Calculated properties

interstitial O near the interface of amorphous ZrO2 on amorphous Al2O3, 2.7 Å into the amorphous Al2O3 from interface 1, bonded to 1 Al + 1 O at charge +2, bonded to 2 Al + 1 Zr at charge -2 by TASK (remark: one site in one model; a metastable level in HSE06; the same calculation in HSE06 missed its lab check) → ε(+2/+1) − E_VBM, a-ZrO₂ 0.53 eV, ε(+1/0) − E_VBM, a-ZrO₂ 0.35 eV